First-principles data

amorphous InGaZnO4 of low density (4.75 g/cm³), O atom (bonded to 1 In, 1 Ga and 1 Zn at 1.82 to 2.07 Å) (the lower in coupling of 2 such), defect-free, quenched sample 6 by r2SCAN with semicore states (remark: such values missed their lab check; a learned potential made the glass) → nuclear quadrupole coupling constant C_Q of ¹⁷O 4.62 MHz